DFT results

| Crystal | Space group | Method | Remark | Result |
|---|---|---|---|---|
| FeLiNd₂O₆ | R3̄, #148 | HSE | 4f moments left out | magnitude of the largest Fe magnetic moment within atomic spheres 2.67 μB |
| BaF₆LiNi | Cc, #9 | HSE | - | magnitude of the largest Ni magnetic moment within atomic spheres 0.85 μB |
| I₆MnNa₂Sn | R3, #146 | HSE | - | magnitude of the largest Mn magnetic moment within atomic spheres 4.62 μB |
| Cl₆CsTlU | P3̄1c, #163 | HSE | - | magnitude of the largest U magnetic moment within atomic spheres 1.88 μB |
| Na2Ca2F7 | P-4m2 | HSE | - | magnitude of the largest F magnetic moment within atomic spheres 0.56 μB |
| CoFeO₁₂Ta₄ | Cmmm, #65 | HSE | - | magnitude of the largest Fe magnetic moment within atomic spheres 3.49 μB; magnitude of the largest Co magnetic moment within atomic spheres 2.65 μB |
| Cd₂F₉LiRb₃ | P3̄m1, #164 | HSE | - | magnitude of the largest F magnetic moment within atomic spheres 0.11 μB; magnitude of the largest Cd magnetic moment within atomic spheres 0.11 μB |
| C₂₀H₂₂Cl₂CuN₂O₂ | P1̄, #2 | HSE | - | magnitude of the largest Cu magnetic moment within atomic spheres 0.70 μB |
| Au2ScO4 | C2/c | HSE | - | magnitude of the largest Au magnetic moment within atomic spheres 0.48 μB; magnitude of the largest O magnetic moment within atomic spheres 0.13 μB |
| Se₆Ti₃Zr | R3̄, #148 | HSE | - | magnitude of the largest Ti magnetic moment within atomic spheres 1.12 μB |
| CdCr₂NdO₈ | I4̄m2, #119 | HSE | 4f moments left out | magnitude of the largest Cr magnetic moment within atomic spheres 0.78 μB |
| Ag7FeF12 | R-3 | HSE | - | magnitude of the largest Fe magnetic moment within atomic spheres 4.12 μB; magnitude of the largest Ag magnetic moment within atomic spheres 0.26 μB; magnitude of the largest F magnetic moment within atomic spheres 0.10 μB |
| MgMoNa₂O₄ | P2/m, #10 | HSE | - | magnitude of the largest Mo magnetic moment within atomic spheres 1.04 μB |
| Cs₂CuF₁₂Ni₃ | R3̄m, #166 | HSE | - | magnitude of the largest Ni magnetic moment within atomic spheres 1.51 μB; magnitude of the largest Cu magnetic moment within atomic spheres 1.26 μB |
| rutile-type O₂Rh | - | HSE | - | magnitude of the largest Rh magnetic moment within atomic spheres 0.46 μB; magnitude of the largest O magnetic moment within atomic spheres 0.21 μB |
| Br₆Fr₂Ta | Fm3̄m, #225 | HSE | - | magnitude of the largest Ta magnetic moment within atomic spheres 0.62 μB |
| AcAl₂CrO₆ | C2/c, #15 | HSE | - | magnitude of the largest Cr magnetic moment within atomic spheres 2.49 μB |
| Cl₆CrCs₂Tl | Fm3̄m, #225 | HSE | - | magnitude of the largest Cr magnetic moment within atomic spheres 2.79 μB |
| MnO₈PdSr₄ | Cmmm, #65 | HSE | - | magnitude of the largest Mn magnetic moment within atomic spheres 2.58 μB |
| H₄MoNNiSe₄ | P1, #1 | HSE | - | magnitude of the largest Ni magnetic moment within atomic spheres 0.92 μB |
| CoF₅K₂ | Pmmm, #47 | HSE | - | magnitude of the largest Co magnetic moment within atomic spheres 3.17 μB; magnitude of the largest F magnetic moment within atomic spheres 0.12 μB |
| Dy-211 (BaCuDy₂O₅) | - | HSE | 4f moments left out | magnitude of the largest Cu magnetic moment within atomic spheres 0.71 μB |
| BaNiO₇P₂ | P1̄, #2 | HSE | - | magnitude of the largest Ni magnetic moment within atomic spheres 1.72 μB |
| CrCs₂NiS₄ | Fddd, #70 | HSE | - | magnitude of the largest Cr magnetic moment within atomic spheres 1.50 μB; magnitude of the largest Ni magnetic moment within atomic spheres 1.17 μB |
| IrLaO₆Sr₂ | C2/m, #12 | HSE | - | magnitude of the largest Ir magnetic moment within atomic spheres 0.92 μB; magnitude of the largest O magnetic moment within atomic spheres 0.17 μB |
| O₇P₂Sb | P2₁, #4 | HSE | - | magnitude of the largest Sb magnetic moment within atomic spheres 0.18 μB |
| BrK₈O₄ | C2/m, #12 | HSE | - | magnitude of the largest O magnetic moment within atomic spheres 0.46 μB |
| Ag6ZnF12 | R-3 | HSE | - | magnitude of the largest Ag magnetic moment within atomic spheres 0.43 μB; magnitude of the largest F magnetic moment within atomic spheres 0.16 μB |
| Br₈Ce₂Rb | P1̄, #2 | HSE | - | magnitude of the largest Ce magnetic moment within atomic spheres 0.64 μB |
| CoMgO₆Si₂ | C2/c, #15 | HSE | - | magnitude of the largest Co magnetic moment within atomic spheres 2.63 μB |
| Cs₃F₉Mn₂Sr | P3̄m1, #164 | HSE | - | magnitude of the largest Mn magnetic moment within atomic spheres 4.28 μB |
| MoO₉S₃ | Cc, #9 | HSE | - | magnitude of the largest Mo magnetic moment within atomic spheres 1.08 μB |